Simulation summary

Q: What does DFT-r2SCAN give for Ta substituting for Cu at the Σ5 (310)[001] symmetric tilt grain boundary in θ-CuAl2 (most stable site, one solute atom per 0.91 nm²) (remark: a lower, rearranged form isn't counted)?
A: The shortest Ta-Cu distance from the solute is 2.59 Å, the shortest Ta-Al distance from the solute is 2.67 Å and the Voronoi volume of the Ta solute is 16.1 Å³.